Formula  Case  Functional  Remark  log10 of the reaction rate per free site (s⁻¹) from the gas at 1 Torr and 25 °C  log10 of the reaction rate per free site (s⁻¹) from the gas at 1 Torr and 250 °C  log10 of the reaction rate per free site (s⁻¹) from the gas at 1 Torr and 600 °C
Si(111) terminated with one H per outermost Si atom  etch step (*Si)3SiH + H2(g) → (*Si)2SiH2 + *SiH (H2 breaking the Si-Si back bond), A = 1.15 nm² per surface cell  transition-state theory on r2SCAN+rVV10  this method missed its lab check on barriers  -42.1  -22.2  -11.6